Formula, Space group, System, Method, Remark, Result
CoPdNi2, P3m1, -, HSE06, -, calculated energy gap 0.00 eV
Ti2SnO6, P-31m, "In_Ti, 1 of 6 replaced", HSE06, -, calculated widest gap in the density of states around EF 3.251 eV; calculated E_LUMO − E_HOMO 0.000 eV; net μ_spin per cell 1 μ_B; largest on-site spin moment 0.099 μ_B
Zr4NbN4, I4/m, "(100) surface, 3.5 Å film", r2SCAN+D3(BJ)+SOC, -, density of electronic states g(E) within roughly 0.2 eV on either side of the Fermi level 0.750 states/eV per atom
W4MoS6Te4, Cm, "ultrathin sheet, 2-layer-thick film", MS0, doubtful, electron affinity χ 3.51 eV
L21 MnCo2Al, -, "Fe_Co, 1 of 16 replaced", PBEsol, doubtful, ΔE_sub 0.40 eV
Ba2CuF6, Cmce, "V_F⁰ (3-fold site), 36-atom host supercell", DSH, doubtful, calculated widest gap in the density of states around EF 3.123 eV
Ni3GeSi, -, "film, in (11-20) orientation,, thickness ≈ 8 Å, indices referred to the ordered cell, Pd substituted for the outermost Ge", r2SCAN, -, density of electronic states g(E) within roughly 0.2 eV on either side of the Fermi level 0.722 states/eV per atom
Mg4IrPtSi2, P-6m2, -, PET-OMat-S (machine-learned potential), -, K0 100 GPa
GaSBr, Pmn21, -, MACE-MPA-0+D3(BJ) (machine-learned potential), -, softest optical mode frequency at q = 0 (negative if unstable) 44.51 cm⁻¹
trigonal Na3InCl6, -, "S_Cl, 1 of 24 replaced", PBEsol, doubtful, calculated widest gap in the density of states around EF 2.435 eV
Al2Te2ClBr, Cm, "V_Cl⁰, pure-element reservoirs, 36-atom supercell", r2SCAN, doubtful: it includes the strain energy of another functional's geometry, formation energy E_f 3.50 eV
UCu2Si2, I4/mmm, "(100)-oriented surface, 3.9 Å slab", HSE06, -, density of electronic states g(E) within roughly 0.2 eV on either side of the Fermi level 0.372 states/eV per atom; spin polarization near the Fermi level 50.40 %
CdSn4Se5, I4/mmm, "(100) surface, 8.4 Å film", r2SCAN, -, E_surf 0.14 J/m²
CaPd4Al6, P-6m2, -, vdW-DF-cx, -, density of electronic states g(E) within roughly 0.4 eV on either side of the Fermi level 0.349 states/eV per atom
Ca3NbVO8, Cm, -, HSE06+BSE, -, binding energy of the first direct exciton 1.989 eV; energy of the lowest optically active exciton 3.622 eV; n at 589 nm including e–h interaction 2.008
Ti8GaC4, I4/m, "Zr_Ti (site 2 of 2), Zr doping level: 12.5%", HSE06, -, density of electronic states g(E) within roughly 0.4 eV on either side of the Fermi level 0.404 states/eV per atom
PuIn3, Pm-3m, "V_In⁰, 32-atom host supercell", PBEsol, -, density of electronic states g(E) within roughly 0.4 eV on either side of the Fermi level 1.668 states/eV per atom; net μ_spin per cell 0.000 μ_B; largest on-site spin moment 5.232 μ_B
Hf3Zr4CN6, P1, "V_N⁰ (site 1 of 6), pure-element reservoirs, 28-atom supercell", r2SCAN+SOC, doubtful: it includes the strain energy of another functional's geometry, formation energy E_f 3.52 eV
CuNiO2, -, "(100) film, about 7 Å thick (on the ordered crystal's own axes), with Ag for the outermost Cu", PBEsol, -, net magnetic moment μ 0.06 μ_B/atom
Ta3W2Mo4, P-3m1, "V_Mo⁰ (next to 4 Ta and 4 W), pure-element reservoirs, 36-atom supercell", MACE-MPA-0 (machine-learned potential), -, formation energy E_f 3.63 eV
La4CoCl5, C2/m, -, r2SCAN, -, mean atomic volume 30.8 Å³/atom
SnGe2, I41/amd, "(101)-oriented surface, H-terminated 8.2 Å slab", PBEsol, -, E_vac − E_VBM 4.37 eV
ScPtPdIn, F-43m, -, HSE06, -, density of electronic states g(E) within roughly 0.2 eV on either side of the Fermi level 0.377 states/eV per atom; mean Fermi velocity ⟨vF⟩ 8.409 10⁵ m/s
ScUCu4Si4, Imma, -, PET-OMat-S (machine-learned potential), -, heat of formation -0.33 eV per atom